orthorhombic K$_{2}$PtAs$_{2}$ in Cmcm / Boltzmann equation in r2SCAN / average relative linewidth ⟨Γ/ω⟩ at 300 K from the r2SCAN phonon Boltzmann equation 10.83 %
Li2TeO4 in P4122 / r²SCAN / E$_{f}$ -1.68 eV atom⁻¹